The (01-15) surface of Ti3Co4Be7Si (R-3m) was studied in DFT (r2SCAN), where its surface energy equals 2.36 J/m2.